DFT results

At the DFT-PBEsol level, the (100) facet of orthorhombic RuB2 (11.4 Å thick layer) shows a density of states within about 0.2 eV of the Fermi level of 0.262 states/eV per atom.